At the r2SCAN level, a Ga atom (bonded to 5 O; 3.50 Å from the defect) at an O vacancy holding one H (charge +1; as H on metal; the missing O was bonded to 1 Ga and 3 Zn; nearest metals Ga at 1.8 Å, Zn at 1.9 Å, Zn at 2.9 Å, Zn at 3.1 Å and Ga at 3.3 Å) in amorphous InGaZnO4 (cooled at 3 K/ps) (remark: not checked against measurements; a learned potential made the glass; includes a lasting rearrangement of the glass; without the cell's charged background, about 0.2 eV higher per unit of positive charge; with the core hole its sign may differ) shows an initial-state Ga 1s binding-energy shift (relative to its element's mean in the defect-free film) of 0.03 eV and an initial-state Ga 1s binding-energy shift (relative to the same atom without the defect) of 0.02 eV.